First-principles data

gaseous IrCl3
functional: ωB97M(2)//PBE0-D3(BJ)
singlet–triplet splitting, E_S − E_T: 11.1 kJ mol⁻¹

gaseous W(HCOO)(OH)Cl2
functional: PW6B95-D3(BJ)//ωB97X-D3(BJ)
remark: the singlet is spin-contaminated, so the true gap may be twice this; strong spin-orbit coupling is left out
S–T gap (E_singlet − E_triplet): 30.3 kJ mol⁻¹

gaseous Ni(NH2NH)(tmeda)Cl, tmeda: tetramethylethylenediamine
functional: PBE0-D3(BJ)//ωB97X-D3(BJ)
remark: a ground state's spin is unsure
S–T gap (E_singlet − E_triplet): 7.8 kJ mol⁻¹

gaseous ReHCl4
functional: r2SCAN-D4//ωB97X-D3(BJ)
remark: the singlet is spin-contaminated, so the true gap may be twice this; strong spin-orbit coupling is left out
S–T gap (E_singlet − E_triplet): 33.3 kJ mol⁻¹

gaseous PtOCl2(CO)
functional: PW6B95-D3(BJ)//ωB97X-D3(BJ)
remark: the singlet is spin-contaminated, so the true gap may be twice this; strong spin-orbit coupling is left out
S–T gap (E_singlet − E_triplet): 34.6 kJ mol⁻¹

gaseous Cu(CH3C(O)CHC(CH2)O)(acac), acac: acetylacetonate
functional: r2SCAN-D4//ωB97X-D3(BJ)
remark: the singlet is spin-contaminated, so the true gap may be twice this
S–T gap (E_singlet − E_triplet): 2.9 kJ mol⁻¹

gaseous Mo((CH3)3CNH)Cl3
functional: PW6B95-D3(BJ)//ωB97X-D3(BJ)
remark: the singlet is spin-contaminated, so the true gap may be twice this
S–T gap (E_singlet − E_triplet): 26.6 kJ mol⁻¹

gaseous Mo(OH)2Br2
functional: PBE0-D3(BJ)//ωB97X-D3(BJ)
remark: the singlet is spin-contaminated, so the true gap may be twice this
S–T gap (E_singlet − E_triplet): 35.6 kJ mol⁻¹

gaseous WCl4
functional: ωB97M-V//ωB97X-D3(BJ)
remark: the singlet is spin-contaminated, so the true gap may be twice this; strong spin-orbit coupling is left out
S–T gap (E_singlet − E_triplet): 31.2 kJ mol⁻¹

gaseous Rh(MeCp)
functional: ωB97M-V//ωB97X-D3(BJ)
remark: the singlet is spin-contaminated, so the true gap may be twice this
S–T gap (E_singlet − E_triplet): 26.9 kJ mol⁻¹

gaseous IrCp(CO)
functional: PBE0-D3(BJ)//ωB97X-D3(BJ)
remark: the singlet is spin-contaminated, so the true gap may be twice this; strong spin-orbit coupling is left out
S–T gap (E_singlet − E_triplet): 8.6 kJ mol⁻¹

gaseous Mo(HCOO)(OH)F2
functional: PBE0-D3(BJ)//ωB97X-D3(BJ)
remark: the singlet is spin-contaminated, so the true gap may be twice this
S–T gap (E_singlet − E_triplet): 38.1 kJ mol⁻¹

gaseous Mo(acac)2(OH)2, acac: acetylacetonate
functional: PW6B95-D3(BJ)//ωB97X-V
remark: the singlet is spin-contaminated, so the true gap may be twice this
S–T gap (E_singlet − E_triplet): 32.1 kJ mol⁻¹

gaseous Rh(CH3)Cl2
functional: r2SCAN-D4//ωB97X-D3(BJ)
S–T gap (E_singlet − E_triplet): 26.4 kJ mol⁻¹

gaseous Mo(OHCH2O)(OH)I2
functional: PBE0-D3(BJ)//ωB97X-D3(BJ)
remark: the singlet is spin-contaminated, so the true gap may be twice this
S–T gap (E_singlet − E_triplet): 38.1 kJ mol⁻¹

gaseous Rh(HCOO)Cl2
functional: ωB97M-V//ωB97X-D3(BJ)
S–T gap (E_singlet − E_triplet): 9.7 kJ mol⁻¹